Computed values

Calculations on the Hf-Mn compound HfMn (Pm3̄m, cubic) with DFT (PBE) yield a density of states within about 0.2 eV of the Fermi level of 1.188 states/eV per atom, a mean Fermi velocity of 3.538 10⁵ m/s, a spin polarisation near the Fermi level of -74.95 %, a shear modulus (Hill average) of 65.08 GPa, a Young's modulus (Hill average) of 171.4 GPa and an elastic constant C11 of 274.1 GPa.
With DFT (PBEsol), we obtain for ordered NiSi₀.₂₅Ge₀.₇₅ (Pm, monoclinic) ((100) in-plane biaxial strain of +3%) a density of states within about 0.2 eV of the Fermi level of 0.348 states/eV per atom and a mean in-plane stress, positive in tension of 5.208 GPa.